Cs₂FeBrF₆ (space group I4/mmm), -1.2% uniaxial strain along [110] by r²SCAN => mean lateral strain ε_lat 0.195 %
Ta5Nb4 (space group I4/mmm), +3% uniaxial strain along [001] by r²SCAN => mean lateral strain ε_lat -1.024 %
CsCd₄Bi₃ (space group P4/mmm), +1.2% uniaxial strain along [110] by r²SCAN => mean lateral strain ε_lat -0.448 %
V₂Sn₃S₆Se₄ (space group P3m1), +2% uniaxial strain along [11-20] by r2SCAN+D3(BJ) => mean lateral strain ε_lat -0.680 %
EuCuSF (space group P4/nmm), +1% uniaxial strain along [001] by GGA-PBEsol => mean lateral strain ε_lat -0.316 %
TiWAlC (space group P6̄m2), +1% uniaxial strain along [1-100] by r²SCAN => mean lateral strain ε_lat -0.240 %
NbPt₃S₃Se₅ (space group P3m1), +0.75% uniaxial strain along [0001] by r2SCAN+D3(BJ) => mean lateral strain ε_lat -0.076 %
Cs₂ScI₅ (space group P4/mmm), -1.5% uniaxial strain along [001] by HSE => mean lateral strain ε_lat 0.387 %